YB$_{2}$C in R$\bar{3}$m
functional: DFT-r2SCAN
volumetric mass density: 4.49 g/cm^3
density of states at the Fermi energy: 0.219 per eV per atom

Tl$_{3}$AuPd$_{2}$ in Cmmm
functional: r²SCAN+rVV10
volumetric mass density: 12.84 g/cm^3
decomposition energy (negative if stable): 40 meV atom⁻¹
crystal binding energy relative to isolated atoms: 3.43 eV per atom
density of states at the Fermi energy: 0.48 per eV per atom

Mg$_{2}$NaAs$_{2}$H in P4mm
functional: DFT-PBE
volumetric mass density: 2.57 g/cm^3
decomposition energy (negative if stable): 106 meV atom⁻¹
crystal binding energy relative to isolated atoms: 2.44 eV per atom

CeLi$_{2}$Br$_{6}$ in C2/m
functional: r²SCAN+rVV10
volumetric mass density: 4.11 g/cm^3
decomposition energy (negative if stable): 22 meV atom⁻¹
crystal binding energy relative to isolated atoms: 3.56 eV per atom

CsCuSeO3 in P21/m
functional: DFT-r2SCAN
volumetric mass density: 4.50 g/cm^3
decomposition energy (negative if stable): 50 meV atom⁻¹
crystal binding energy relative to isolated atoms: 3.73 eV per atom

ordered LuOI$_{0.5}$Cl$_{0.5}$ in P4/nmm
functional: rev-vdW-DF2
volumetric mass density: 7.77 g/cm^3

BaP$_{2}$O$_{6}$ in P1
functional: DFT-r2SCAN
volumetric mass density: 3.60 g/cm^3
crystal binding energy relative to isolated atoms: 5.60 eV per atom
expt.: BaP2O6 (amorphous): density 3.66 g/cm³ (melt-quenched glass)

TlRb$_{3}$Cl$_{4}$ in Im$\bar{3}$m
functional: r²SCAN+rVV10
volumetric mass density: 4.35 g/cm^3
crystal binding energy relative to isolated atoms: 3.28 eV per atom

TlGe$_{3}$TeI$_{5}$ in P3m1
functional: optB86b-vdW
volumetric mass density: 5.65 g/cm^3
decomposition energy (negative if stable): 52 meV atom⁻¹

Li$_{5}$NCl$_{2}$ in R$\bar{3}$m
functional: r²SCAN+rVV10
volumetric mass density: 1.86 g/cm^3
decomposition energy (negative if stable): 0 meV atom⁻¹
crystal binding energy relative to isolated atoms: 3.25 eV per atom

Ca$_{2}$CN$_{2}$I$_{2}$ in C2/m
functional: rev-vdW-DF2
volumetric mass density: 3.50 g/cm^3
decomposition energy (negative if stable): 15 meV atom⁻¹

Sn$_{4}$Li$_{11}$ in Pm$\bar{3}$m
functional: DFT-PBEsol
volumetric mass density: 3.33 g/cm^3
density of states at the Fermi energy: 0.41 per eV per atom

Mo2OsB2 in Pnnm
functional: DFT-r2SCAN
volumetric mass density: 12.09 g/cm^3
decomposition energy (negative if stable): 50 meV atom⁻¹
crystal binding energy relative to isolated atoms: 6.72 eV per atom
density of states at the Fermi energy: 0.56 per eV per atom

Tl$_{6}$YH in P4/nmm
functional: r²SCAN+rVV10
volumetric mass density: 10.76 g/cm^3
decomposition energy (negative if stable): 52 meV atom⁻¹
crystal binding energy relative to isolated atoms: 2.79 eV per atom
density of states at the Fermi energy: 0.42 per eV per atom

PdTcTi$_{2}$ in Fm$\bar{3}$m
functional: DFT-PBE
volumetric mass density: 8.14 g/cm^3
decomposition energy (negative if stable): -23 meV atom⁻¹
crystal binding energy relative to isolated atoms: 5.83 eV per atom
density of states at the Fermi energy: 0.95 per eV per atom

2H-TaNaS$_{2}$
functional: DFT-r2SCAN
volumetric mass density: 6.30 g/cm^3
decomposition energy (negative if stable): -35 meV atom⁻¹
crystal binding energy relative to isolated atoms: 5.11 eV per atom

Ca2TiO4 in Pbca
functional: DFT-r2SCAN
volumetric mass density: 3.68 g/cm^3
decomposition energy (negative if stable): 23 meV atom⁻¹
crystal binding energy relative to isolated atoms: 6.25 eV per atom

PbRbCl$_{3}$ in R3c
functional: r²SCAN+rVV10
volumetric mass density: 3.96 g/cm^3
decomposition energy (negative if stable): 43 meV atom⁻¹
crystal binding energy relative to isolated atoms: 3.35 eV per atom

ordered W$_{0.5}$Mo$_{0.5}$O$_{2}$ in P2$_{1}$
functional: DFT-r2SCAN
volumetric mass density: 8.63 g/cm^3
decomposition energy (negative if stable): -14 meV atom⁻¹
crystal binding energy relative to isolated atoms: 6.28 eV per atom
density of states at the Fermi energy: 0.15 per eV per atom

Hg$_{2}$BOF$_{3}$ in Cm
functional: r²SCAN+rVV10
volumetric mass density: 6.94 g/cm^3
crystal binding energy relative to isolated atoms: 3.87 eV per atom

Au$_{2}$Pt$_{3}$Ca$_{5}$As$_{5}$ in P$\bar{6}$m2
functional: r²SCAN+rVV10
volumetric mass density: 7.99 g/cm^3
decomposition energy (negative if stable): 29 meV atom⁻¹
crystal binding energy relative to isolated atoms: 4.53 eV per atom
density of states at the Fermi energy: 0.46 per eV per atom

ZrNiPd2 in I4/mmm
functional: DFT-r2SCAN
volumetric mass density: 9.94 g/cm^3
decomposition energy (negative if stable): 108 meV atom⁻¹
crystal binding energy relative to isolated atoms: 5.24 eV per atom
density of states at the Fermi energy: 0.42 per eV per atom

Th3Pt3Sb4 in I-43d
functional: DFT-r2SCAN
volumetric mass density: 11.99 g/cm^3
decomposition energy (negative if stable): -219 meV atom⁻¹
crystal binding energy relative to isolated atoms: 5.78 eV per atom

Be(OH)F in Pmn21
functional: DFT-r2SCAN
volumetric mass density: 2.39 g/cm^3
crystal binding energy relative to isolated atoms: 4.86 eV per atom

CaMgAg in Pnma
functional: DFT-PBEsol
volumetric mass density: 3.95 g/cm^3
density of states at the Fermi energy: 0.53 per eV per atom

Hf3TcCl2 in P4mm
functional: rev-vdW-DF2
volumetric mass density: 9.79 g/cm^3
decomposition energy (negative if stable): 237 meV atom⁻¹
density of states at the Fermi energy: 0.72 per eV per atom

Pa$_{3}$NaO$_{8}$ in I4/mmm
functional: r²SCAN+rVV10
volumetric mass density: 9.21 g/cm^3
crystal binding energy relative to isolated atoms: 7.46 eV per atom

NbLi$_{3}$S$_{4}$ in P$\bar{4}$3m
functional: DFT-r2SCAN
volumetric mass density: 1.80 g/cm^3
decomposition energy (negative if stable): 50 meV atom⁻¹
crystal binding energy relative to isolated atoms: 4.18 eV per atom
expt.: NbLi3S4 (rock salt): density 2.92 g/cm³ (powder, mechanochemically prepared, may contain amorphous phase, gas pycnometry)

InSbO$_{3}$ in R$\bar{3}$
functional: DFT-r2SCAN
volumetric mass density: 5.32 g/cm^3
decomposition energy (negative if stable): 41 meV atom⁻¹
crystal binding energy relative to isolated atoms: 4.25 eV per atom

orthorhombic LaGaO3 in Pnma
functional: DFT-r2SCAN
volumetric mass density: 7.21 g/cm^3
decomposition energy (negative if stable): -16 meV atom⁻¹
crystal binding energy relative to isolated atoms: 6.02 eV per atom
expt.: density 7.208 g/cm³ (perovskite, from unit-cell volume)

Nb$_{3}$O$_{7}$F in Cmmm
functional: DFT-r2SCAN
volumetric mass density: 4.35 g/cm^3
crystal binding energy relative to isolated atoms: 6.53 eV per atom
expt.: density 4.37 g/cm³ (orthorhombic, calculated from X-ray cell)

BiSmRa$_{2}$O$_{6}$ in Fm$\bar{3}$m
functional: DFT-r2SCAN
volumetric mass density: 8.90 g/cm^3
decomposition energy (negative if stable): -111 meV atom⁻¹